compound & space group & functional & result \\
\hline
Nb$_2$V$_3$Ir & P6$_3$/mmc & r2SCAN meta-GGA & mean Bader atomic volume of niobium 15.7 Å^3; mean Bader atomic volume of vanadium 12.3 Å^3; mean Bader atomic volume of iridium 22.8 Å^3 \\
Ti$_5$Ir$_4$Ga & P4/mmm & r2SCAN meta-GGA & mean Bader atomic volume of titanium 9.5 Å^3; mean Bader atomic volume of iridium 21.4 Å^3; mean Bader atomic volume of gallium 17.6 Å^3 \\
C$_{17}$H$_{13}$BF$_4$N$_2$O$_3$ & P-1 & r2SCAN+rVV10 & mean Bader atomic volume of carbon 9.3 Å^3; mean Bader atomic volume of hydrogen 5.8 Å^3; mean Bader atomic volume of boron 1.0 Å^3; mean Bader atomic volume of oxygen 16.3 Å^3; mean Bader atomic volume of nitrogen 10.9 Å^3; mean Bader atomic volume of fluorine 15.2 Å^3 \\
Ni2SnSe3 & R-3m & r2SCAN+rVV10 & mean Bader atomic volume of nickel 11.4 Å^3; mean Bader atomic volume of tin 23.4 Å^3; mean Bader atomic volume of selenium 23.1 Å^3 \\
NaPtUS3 & Cmcm & r2SCAN meta-GGA & mean Bader atomic volume of sodium 10.2 Å^3; mean Bader atomic volume of platinum 23.0 Å^3; mean Bader atomic volume of uranium 18.4 Å^3; mean Bader atomic volume of sulfur 26.3 Å^3 \\
ordered Hf$_{0.5}$Zr$_{0.5}$Sn$_2$ & Amm2 & r2SCAN meta-GGA & mean Bader atomic volume of hafnium 17.1 Å^3; mean Bader atomic volume of zirconium 16.8 Å^3; mean Bader atomic volume of tin 25.9 Å^3 \\
Rb$_2$CaEuP$_2$ & P-4m2 & r2SCAN+rVV10 & mean Bader atomic volume of rubidium 32.8 Å^3; mean Bader atomic volume of calcium 15.8 Å^3; mean Bader atomic volume of europium 23.1 Å^3; mean Bader atomic volume of phosphorus 48.5 Å^3 \\
CeNi2As2 & P4/nmm & r2SCAN meta-GGA & mean Bader atomic volume of cerium 19.4 Å^3; mean Bader atomic volume of nickel 12.9 Å^3; mean Bader atomic volume of arsenic 18.7 Å^3 \\
AgAuTe$_2$ & Immm & r2SCAN+rVV10 & mean Bader atomic volume of silver 19.9 Å^3; mean Bader atomic volume of gold 22.9 Å^3; mean Bader atomic volume of tellurium 31.4 Å^3 \\
BaPr$_2$CuO$_5$ & P4/mbm & r2SCAN+U & mean Bader atomic volume of barium 23.4 Å^3; mean Bader atomic volume of praseodymium 16.2 Å^3; mean Bader atomic volume of copper 11.7 Å^3; mean Bader atomic volume of oxygen 13.4 Å^3 \\
FePd$_4$ZnGa$_2$ & P4/mmm & r2SCAN meta-GGA & mean Bader atomic volume of iron 10.8 Å^3; mean Bader atomic volume of palladium 16.8 Å^3; mean Bader atomic volume of zinc 11.2 Å^3; mean Bader atomic volume of gallium 12.2 Å^3 \\
Mg$_2$Se$_3$O$_8$ & C2/c & r2SCAN meta-GGA & mean Bader atomic volume of magnesium 4.8 Å^3; mean Bader atomic volume of selenium 15.9 Å^3; mean Bader atomic volume of oxygen 15.5 Å^3 \\
ZnCrSiO5 & P-1 & r2SCAN+U & mean Bader atomic volume of zinc 9.7 Å^3; mean Bader atomic volume of chromium 6.7 Å^3; mean Bader atomic volume of silicon 2.8 Å^3; mean Bader atomic volume of oxygen 13.2 Å^3 \\
Ti6Nb2Pd & P-1 & r2SCAN meta-GGA & mean Bader atomic volume of titanium 13.8 Å^3; mean Bader atomic volume of niobium 22.6 Å^3; mean Bader atomic volume of palladium 24.2 Å^3 \\
MgCuSi & Imm2 & r2SCAN meta-GGA & mean Bader atomic volume of magnesium 5.8 Å^3; mean Bader atomic volume of copper 18.0 Å^3; mean Bader atomic volume of silicon 21.5 Å^3 \\
Ni$_2$SbTe$_3$ & C2/m & r2SCAN meta-GGA & mean Bader atomic volume of nickel 13.0 Å^3; mean Bader atomic volume of antimony 26.4 Å^3; mean Bader atomic volume of tellurium 28.3 Å^3 \\